amorphous In-Zn oxide (In:Zn = 1:3), O atom (bonded to 4 Zn; 2.88 Å from the defect) at interstitial H (charge +1; as a hydroxyl; nearest metals Zn at 2.4 Å, Zn at 2.4 Å, Zn at 2.6 Å, In at 2.6 Å and In at 2.9 Å) | LAK on r²SCAN geometries (remark: such values missed their lab check; a learned potential made the glass) | quadrupole coupling C_Q of ¹⁷O: 2.59 MHz
single aluminum atom on the (100) face of rhodium | r²SCAN+rVV10 (remark: this method missed its lab check on barriers; the program warned about an electronic state) | hopping diffusion barrier in the easiest direction: 1.031 eV | barrier for exchange with a surface atom: 1.315 eV
adsorbed CH₃OH splitting into adsorbed CH₃ and OH on Ru(101̄5) predosed with 1.8 (Cp) per nm², cell cross-section 1.69 nm^2 | harmonic transition-state theory on rev-vdW-DF2 (remark: this method missed its lab check on clean surfaces' barriers) | log10 of the forward rate constant in s⁻¹ (200 °C): -2.1 | log10 of the forward rate constant in s⁻¹ (300 °C): 0.4 | log10 of the forward rate constant in s⁻¹ (400 °C): 2.2 | log10 of the backward rate constant in s⁻¹ (300 °C, per site at unit coverages): -15.1 | log10 of the reaction probability per collision from the gas (300 °C, if the layer doesn't block it): -8.9
As substituted for one Ta atom 0.6 Å beneath the N-terminated (101̄1) surface of ε-TaN, As moves off-site on relaxation | BEEF-vdW on rescaled rev-vdW-DF2 geometries (remark: the same calculation in rev-vdW-DF2 missed its lab check on pure metals; metastable, as the impurity lies lower away from the site) | substitution energy (As taken from gaseous AsH3 minus 3/2 H2, Ta returned to solid Ta): 0.62 eV
amorphous Ga-Zn oxide (Ga:Zn = 1:1), Zn atom (neighbours O at 1.92, 2.03 and 2.07 Å; H at 1.60 Å; nearest metal Zn at 2.56 Å; 1.6 Å from the defect) at interstitial H (charge -1; as H on metal; nearest metals Zn at 1.6 Å, Zn at 1.8 Å, Ga at 2.9 Å, Zn at 3.2 Å and Zn at 3.3 Å) | r2SCAN (remark: such values missed their lab check; a learned potential made the glass; usually not the lowest form at this charge) | quadrupole coupling C_Q of ⁶⁷Zn: -23.7 MHz | field-gradient asymmetry η: 0.38
Si2Cl6 adsorbed on bare GaAs(110), coverage 0.74 per nm², reacted: split into Si2Cl5 (on As) and Cl (on Ga), 1 Si-Cl bond opened | r²SCAN+rVV10 (remark: this method missed its lab check; other products may be lower) | reactive adsorption energy from the gas (negative if exothermic): -1.43 eV
NH₂/H-terminated AlN(101̄0) (one NH₂ on each surface Al, one H on each surface N), band of the Hf-N stretch of N bonded to two C and Hf (mixed with the rock of CH3 bonded to N; rock of CH3 bonded to C; one mode per cell) at the reacting site after the step N-H* + Hf(NEtMe)4 → N-Hf(NEtMe)3* + HNEtMe, supercell cross-section 0.9 nm² | rev-vdW-DF2 (remark: the product may have lower forms) | harmonic wavenumber: 545 cm-1
a-HfO₂/a-SiO₂ stack, O atom (bonded to 1 H at 0.97 Å and 3 Hf at 2.18 to 2.33 Å; bonded to the added H; 3.2 Å into the amorphous HfO2 from the interface) at interstitial H (charge +1; 4.0 Å into the amorphous HfO2 from the interface) in a stack | HSE06 (remark: one small model of the interface; includes a wider rearrangement of the stack) | intrinsic-atomic-orbital (IAO) charge of O (ground state): -0.76 e
organosilicate glass (SiCOH) with CH2 as a quarter of its bridges (modelled as Si32C16O48H32), reaction Si-C + HBr → Si-Br + H-C of one molecule with one Si-C bond, at one 1.84 Å bond picked as typical, with the attacked Si bonded to 3 O and 1 C, and the leaving C to 2 H and 2 Si at angles of 110°, 110° and 110° to the bond, at the transition state | r²SCAN+rVV10 (remark: the glass is a bond-switching model) | imaginary wavenumber with the rest of the glass held still: 113 cm-1 | distance from the attacked Si to the leaving C: 2.51 Å | distance from the attacked Si to the molecule's Br: 3.09 Å | distance from the molecule's Br to the transferred H: 2.32 Å | distance from the leaving C to the transferred H: 1.14 Å
OH-terminated anatase TiO₂(001) (4.7 terminal OH nm⁻²), N atom (in C10H31N5Ta; bonded to H, 2 C and Ta) of reacted Ta(NMe2)5 (turned into C10H31N5Ta (with H from the slab, on O)), θ = 0.78 nm⁻² | r²SCAN ΔSCF on r²SCAN+rVV10 geometries (remark: not checked against measurements; the real surface's full reconstruction is left out; other products may be lower) | core-level N 1s binding-energy shift (relative to N bonded to 2 C and Ta in gaseous Ta(NMe2)5, a mean over 5 such atoms): 2.05 eV | initial-state part of the N 1s shift (relative to N bonded to 2 C and Ta in gaseous Ta(NMe2)5, a mean over 5 such atoms): 2.30 eV | final-state (screening) part of the N 1s shift (relative to N bonded to 2 C and Ta in gaseous Ta(NMe2)5, a mean over 5 such atoms): -0.25 eV
surface reaction Ni(CH₂CHCH₂)₂(ads) → Ni(CH₂CHCH₂)(CH₂CHCH)(ads) + H(ads) on Al/Ni-terminated NiAl(110) initially covered with CH₂CHCH₂ at 2.1 per nm², cell cross-section 0.94 nm^2 | harmonic transition-state theory on optB88-vdW//rev-vdW-DF2 (remark: the same calculation in rev-vdW-DF2 missed its lab check on clean surfaces' barriers; any barrier to entering the layer is left out; may be too fast, as any rise to the separated fragments isn't counted) | log10 of the reaction probability per collision from the gas (300 °C, if the layer doesn't block it): -1.5
pristine Ni(111), ordered monolayer of the thiol C6HF5S (R-SH → RS* + ½ H2, R = pentafluorophenyl), 3.21 molecules/nm², 2 per cell | rev-vdW-DF2 (remark: not checked against measurements; uncertain by about 0.2 μB) | change in the ferromagnetic slab's spin moment on coating: -0.7 μB per molecule
amorphous oxide with a metal composition of In:Ga:Zn = 1:2:1, H atom (neighbours Zn at 1.65 Å (which has 3 O), Ga at 1.81 Å (5 O); nearest O at 2.43 and 2.70 Å) at interstitial H (charge -1; as H on metal; nearest metals Zn at 1.6 Å, Ga at 1.8 Å, Ga at 2.6 Å, Ga at 3.2 Å and In at 3.2 Å) | LAK on r²SCAN geometries (remark: such values missed their lab check, which had only other elements; a learned potential made the glass; usually not the lowest form at this charge; includes a lasting rearrangement of the glass) | quadrupole coupling C_Q of ²H: 0.067 MHz | field-gradient asymmetry η: 0.20
near-interfacial V_O defect with one N atom added, a-SiO₂ on a-InGaZnO₄, 0.8 Å from interface 1 on the amorphous InGaZnO₄ side | HSE06 (remark: one site in one model; includes a wider rearrangement of the stack; not checked against measurements) | binding energy (positive if bound) relative to a free N atom (charge +1 before and after): 4.35 eV
clean In₀.₅Ga₀.₅As(110), surface In atom (bonded to 3 As, and to Cl of the adsorbate; 0.3 Å below the adsorbate-free surface's top heavy atom) beside reacted Cl2 (split into Cl (on In) and Cl (on As)), θ = 0.69 nm⁻² | HSE06 ΔSCF on r²SCAN+rVV10 geometries (remark: its lab check passed, but had no case like this; the alloy is an ordered stand-in; other products may be lower) | core-level In 3d5/2 binding-energy shift (relative to the substrate's own line): 0.16 eV
Cu(acac)2 + SiH₂I₂ → Cu(acac)I + SiH₂IOC(CH₃)(CHC(CH₃)(O)) (gas phase), acac: acetylacetonate | transition-state theory with Eckart tunneling on ωB97M-V//ωB97X-D3(BJ) (remark: not checked against measurements; part of the path wasn't followed, so the barrier may be higher) | log10 of the rate constant in cm³ molecule⁻¹ s⁻¹ (100 °C, high-pressure limit): -20.2 | log10 of the rate constant in cm³ molecule⁻¹ s⁻¹ (200 °C, high-pressure limit): -19.3 | log10 of the rate constant in cm³ molecule⁻¹ s⁻¹ (300 °C, high-pressure limit): -18.8 | log10 of the rate constant in cm³ molecule⁻¹ s⁻¹ (400 °C, high-pressure limit): -18.3